First-principles data

r2SCAN+D4 run on BSe in Cmc21, (010) surface finished: surface energy = 0.55 J m-2
r2SCAN+rVV10 run on Ca₂TeSe in P6₃/mmc, (112̄8) facet finished: surface energy = 0.72 J m-2
r2SCAN+rVV10 run on TlIn₇Te₈Se₄ in P1, point defect Agᵢ (remark: may include the filling of a band) finished: Eb of one added Ag atom = -0.10 eV
r2SCAN meta-GGA run on AgCu₃I₄ in Pmn2₁ finished: heat of formation = -0.21 eV atom⁻¹
HSE06 hybrid DFT run on CaBe2N2 in P4/mbm finished: calculated direct band gap = 2.02 eV
r2SCAN meta-GGA run on Zr in P6/mmm, spin polarization neglected finished: calculated band-gap energy = 0.00 eV; vs experimental value: Zr (hexagonal, P63/mmc): band gap = 0 eV (a metal, no gap)
r2SCAN meta-GGA run on Ag7(SeO4)4 in C2 finished: highest magnetic moment on any atom = 0.17 Bohr magnetons, Js = 0.03 T, absolute value of the spin polarization at EF = 90 %, energy of the lowest non-ferromagnetic order relative to the ferromagnetic state = 4 meV per magnetic atom
r2SCAN meta-GGA run on AgCr₂F₇ in C2/c finished: heat of formation = -2.72 eV atom⁻¹
r2SCAN meta-GGA run on CaPtSn₂ in Immm finished: heat of formation = -0.76 eV atom⁻¹
r2SCAN+rVV10 run on In₂₃TcAs₇Te₂₄Se in Cm finished: atomic volume = 33.5 A^3/atom
r2SCAN+rVV10 run on NaSr₂Nb₃Ru₈Sn₅ in P4/mmm finished: atomic volume = 20.5 A^3/atom
r2SCAN meta-GGA run on NaSr₅Mn₆O₁₈ in P6₃, (101̄0) facet finished: ionisation energy = 5.60 eV
r2SCAN meta-GGA run on GdTe in Fm-3m finished: highest magnetic moment on any atom = 7.15 Bohr magnetons, Js = 0.00 T, absolute value of the spin polarization at EF = 0.00 %, energy of the lowest non-ferromagnetic order relative to the ferromagnetic state = -55.1 meV per magnetic atom
r2SCAN meta-GGA run on ErOF in Pnma finished: B0 = 152 GPa
r2SCAN meta-GGA run on AgAu2ScGa2O6 in C2/m, (100) surface finished: ionisation energy = 5.14 eV
GGA-PBEsol run on Nb₂MoO₃ in P4/mmm, (001) facet finished: surface energy = 1.82 J m-2
r2SCAN meta-GGA run on RbInMo₈O₁₆ in P1̄ finished: mass density = 5.68 g/cm^3, energy relative to the most stable decomposition products = 65 meV atom⁻¹, E_coh per atom = 5.55 eV atom⁻¹
r2SCAN meta-GGA run on Sr4La5In5Ta2O24 in P-1, (10-1) surface finished: surface energy = 1.22 J m-2
r2SCAN+rVV10 run on Pb₂SeF₂ in I4/mmm finished: atomic volume = 20.3 A^3/atom
r2SCAN+rVV10 run on In₄PbBi₃ in I4/mcm finished: calculated band-gap energy = 0.00 eV
r2SCAN meta-GGA run on Li₁₃InNb₁₄O₂₈ in P3̄, (101̄1) facet (remark: perhaps lowered by a distortion) finished: surface energy = 1.52 J m-2
r2SCAN meta-GGA run on RhAuAl₂ in Cmme finished: atomic volume = 14.7 A^3/atom
r2SCAN+rVV10 run on Cs₃Cu₂VWTe₈ in P1̄, spin polarization neglected finished: heat of formation = -0.56 eV atom⁻¹
r2SCAN+D4 run on Ta₄TeSe₇S in P3m1 finished: mass density = 6.80 g/cm^3, energy relative to the most stable decomposition products = 197 meV atom⁻¹, total density of states (TDOS) at EF = 0.45 per eV per atom
r2SCAN meta-GGA run on AlP in Pm-3n finished: optical dielectric constant calculated with r2SCAN = 5.98; vs experimental value: AlP (F-43m): electronic permittivity = 7.54
r2SCAN meta-GGA run on TiWPd₆ in P6₃/mmc finished: mass density = 12.19 g/cm^3, energy relative to the most stable decomposition products = 95 meV atom⁻¹, E_coh per atom = 4.95 eV atom⁻¹, total density of states (TDOS) at EF = 0.70 per eV per atom
r2SCAN meta-GGA run on FeB₂ in Pmma finished: heat of formation = -0.09 eV atom⁻¹
r2SCAN+rVV10 run on Li₄MgCdAs₂Te in P3m1 finished: heat of formation = -0.86 eV atom⁻¹
r2SCAN meta-GGA run on tetragonal CsN3 in I4/mcm finished: heat of formation = -0.19 eV atom⁻¹; vs experimental value: formation enthalpy = -9.92 kJ/mol, or -0.0257 eV/atom
r2SCAN+rVV10 run on Cs2TlBiSe3 in P-1 finished: G = 5 GPa, elastic modulus (E) = 13 GPa
r2SCAN+rVV10 run on CsTa₅Te₁₀ in Amm2 finished: heat of formation = -0.49 eV atom⁻¹
r2SCANh run on orthorhombic Ca₂Sn finished: heat of formation = -0.78 eV atom⁻¹